Computed values

Ca3EuSn8 in P-3m1 by PBEsol+SOC -> density of states within about 0.4 eV of the Fermi energy 0.494 states/eV per atom, highest spin magnetic moment among all atomic sites 6.580 Bohr magnetons, highest atom-resolved orbital moment mL in absolute value 0.213 Bohr magnetons, alloy formation enthalpy from the P-3m1 parent compounds CaSn2 and EuSn2 3.089 meV/atom
CsRbZn2Sb2 in P-3m1 by DFT-HSE06 -> me* 0.10 m_e
SbAs5P6 in P31m by HSE06+D3(BJ) (remark: doubtful: it relaxed to a cell whose proportions differ from the given one's by over 8%) -> density of states within about 0.4 eV of the Fermi energy 0.131 states/eV per atom, alloy formation enthalpy from the P-3m1 parent compounds AsP and SbP 5.937 meV/atom
BeTlAlSe4 in I-4 by BEEF-vdW -> lowest Γ-point phonon frequency excluding acoustic modes (imaginary reported as negative) 62.80 cm⁻¹
ZrS3 in P21/m by rVV10 -> lowest Γ-point phonon frequency excluding acoustic modes (imaginary reported as negative) 78.76 cm⁻¹
fergusonite LuTaO4 in C2/c, -1.5% uniaxial strain along [001] by vdW-DF-cx -> calculated lowest direct bandgap 4.159 eV
TaPt2Ni in I-4m2 by DFT-PBEsol -> ΔEf -0.63 eV per atom
Pb3MgSe2Te2 in R3m, +2% biaxial strain in the (10-10) plane, other dimensions held by DFT-HSE06 -> calculated lowest direct bandgap 1.246 eV, strain-induced change in total energy 6.663 meV/atom, average in-plane stress (tensile positive) 1.556 GPa
Y2Ir6B in Fm-3m by HSEsol -> calculated Eg 0.00 eV
SrAg2Au2 in I4/mmm by DFT-r2SCAN -> density of states within about 0.2 eV of the Fermi energy 0.381 states/eV per atom, ħω_p (directional average) 5.333 eV, ħω_p,ab 4.461 eV, ħω_p,c 6.747 eV, direction-averaged ρλ 15.39 10⁻¹⁶ Ω m², basal-plane resistivity scaling figure of merit (ρ0λ) 21.33 10⁻¹⁶ Ω m²
MgHg3Se4 in P-43m by DFT-HSE06 -> calculated Eg 0.75 eV
BiSb3Te6 in Cm by MACE-MPA-0+D3(BJ) (machine-learned potential) -> largest normal-mode wavenumber at the simulation cell's Brillouin-zone center 175.5 cm⁻¹, alloy formation enthalpy from the P-3m1 parent compounds Sb2Te3 and Bi2Te3 1.262 meV/atom
InAl4P3As2 in Imm2, -3.6% biaxial strain in the (001) plane, other dimensions held by DFT-HSE06 -> lowest Γ-point phonon frequency excluding acoustic modes (imaginary reported as negative) 62.74 cm⁻¹
VTaGe4 in C2/m, at 20 GPa by PET-MAD-S 1.6 (machine-learned potential) (remark: without LO-TO splitting) -> highest-frequency Γ mode without LO–TO splitting 320 cm⁻¹
Pb2Cd2S3Te in Pm by HISS -> lowest Γ-point phonon frequency excluding acoustic modes (imaginary reported as negative) 26.33 cm⁻¹
YZn3As3 in P63/mmc by DFT-PBEsol (remark: doubtful: the gap is so narrow that the bands may be crossed or inverted) -> calculated Eg 0.07 eV
LiZrIrGe in F-43m by DFT (LDA) -> hole effective mass mh* harmonically averaged over directions 0.630 m_e
LaPtAs in I41md, +3% biaxial strain in the (110) plane, other dimensions held by DFT-PBEsol -> lowest Γ-point phonon frequency excluding acoustic modes (imaginary reported as negative) 39.18 cm⁻¹
LaMg2Zn2 in C2/m by BEEF-vdW -> ΔEf -0.19 eV per atom
LiPd2Sn in Fm-3m, on the lattice of ZrPd2Sn by PET-MAD-S 1.6 (machine-learned potential) -> lowest Γ-point phonon frequency excluding acoustic modes (imaginary reported as negative) 65.03 cm⁻¹
VPd2Ag in P4/mmm by HISS -> lowest Γ-point phonon frequency excluding acoustic modes (imaginary reported as negative) 88.75 cm⁻¹
C16 Zr2Ni in I4/mcm by PBEsol+DMFT -> maximum long-time d-shell magnetic moment in the paramagnetic phase 0.044 Bohr magnetons, maximum short-time (τ = 0) d-shell moment 1.039 Bohr magnetons, m*/m_band 1.049
HfZrZnIn in P4mm by DFT (LDA) -> cell volume per atom 18.7 Å³/atom
Ta5Nb in Cmmm by DFT-PBEsol -> density of states within about 0.2 eV of the Fermi energy 1.337 states/eV per atom, G_VRH 62.33 GPa, E_VRH 169.7 GPa, isotropic Poisson ratio (VRH) 0.361, polycrystalline longitudinal elastic wave velocity vl 4.279 km s⁻¹, shear sound speed (polycrystalline) 1.995 km s⁻¹
Nb4CN3 in P2/m by MACE-MPA-0 (machine-learned potential) -> bulk modulus K 334 GPa
B2 CoSi by RPA@PBEsol (remark: doubtful: it includes the strain energy of another functional's geometry) -> ΔEf -0.23 eV per atom [experiment: CoSi (P213): formation enthalpy -100 kJ/mol (298 K)]
FeAsTe in P21/c, -1% uniaxial strain along [010] by DFT (LDA) -> cell volume per atom 17.1 Å³/atom
SnC6Si in P3m1 by PET-OMat-S (machine-learned potential) -> cell volume per atom 9.4 Å³/atom
ScNbMoGa in P4mm, +1% biaxial strain in the (110) plane by r²SCAN-L -> cell volume per atom 17.8 Å³/atom
K2RbErI6 in R3 by DFT-r2SCAN -> magnetization M 0.30 μB/atom
LiYS2 in R-3m by PET-OMAD-S (machine-learned potential) -> cell volume per atom 19.6 Å³/atom
Li2BaSiS4 in I-42m by optB86b-vdW -> ΔEf -1.55 eV per atom